Simulation summary

r²SCAN gives alpha-CoSO<sub>4</sub> a largest spin moment on one atom of 2.731 μB. As measured, CoSO4 (Cmcm) has an ordered moment of 3.3 μB (α, for Co, 4.2 K).
PBE+U predicts that Gd10NiSb5 (I422) has a largest spin moment on one atom of 7.230 μB.
WC gives Li<sub>4</sub>Co<sub>3</sub>OF<sub>8</sub> (Cm) (-2% biaxial strain in the (100) plane) a largest spin moment on one atom of 2.661 μB.
r²SCAN predicts that LiNiP2O7 (C2) (+0.8% biaxial strain in the (100) plane) has a largest spin moment on one atom of 1.004 μB, an energy relative to the unstrained cell of 0.902 meV/atom, a mean in-plane stress, positive in tension of 1.759 GPa, a density of states within about 0.4 eV of the Fermi level of 0.298 states/eV per atom and a spin polarisation near the Fermi level of 17.23 %.
r²SCAN gives La3GdPt4Bi4 (P-43m) (-0.75% uniaxial strain along [001]) a largest spin moment on one atom of 6.827 μB.
PW91+U predicts that KEuHfWO6 (F-43m) (at 6 GPa) has a largest spin moment on one atom of 6.734 μB.
HSE03 predicts that Co3Zn2O8 (P63mc) has a largest spin moment on one atom of 0.792 μB.
DFT-LDA predicts that MnCl<sub>3</sub> (R-3) has a largest spin moment on one atom of 3.945 μB.